amorphous SiO2 with 4.1 OH/nm², reaction O-H* + HfI4 → O-HfI3* + HI at a full inhibitor layer of bis(dimethylamino)dimethylsilane (bound by SiMe2(NMe2)2 + H* → SiC4H12N* + C2H7N; 2.1 per nm²), cell footprint 1.45 nm² by optB88-vdW//r²SCAN+rVV10 (remark: not checked against measurements; one patch of a glass that a learned potential made; the slab has a lower form) -> transition-state energy (relative to the separated reactants) -0.05 eV, activation barrier (from the adsorbed state) 0.53 eV, shift of the transition-state energy by the inhibitor (inhibited less uninhibited surface, each at its best site) 0.82 eV, reaction energy (from the separated reactants to the adsorbed products) -0.20 eV, reaction energy (from the separated reactants to the separated products) -0.54 eV